First-principles data

GaN (gallium(III) nitride) [P6<sub>3</sub>mc], nitrogen recoil atom, wurtzite structure, bonded to 4 Ga, 192-atom cell at 0 K, kicked about 3° off [10-10], 59° from pointing at a bonded neighbour, on a line that passes 0.5 Å from the Ga atom 3.7 Å ahead, one trajectory after a recoil of 20.6 eV
functional: r2SCAN molecular dynamics
number of surviving Ga vacancies: 0.00
number of surviving N vacancies: 1
number of displaced atoms remaining (interstitial, off-site or antisite): 2
number of atoms that replaced another atom of the same element: 0.00
final distance of the primary recoil atom from its original lattice site: 4.4 Å